PBEsol+D3(BJ) run on Ba2La4S5O3 in Cm (remark: doubtful: it includes the strain energy of another functional's geometry) finished: mixing enthalpy with respect to Fd-3m BaLa2O4 and Fd-3m BaLa2S4 = 7.107 meV atom⁻¹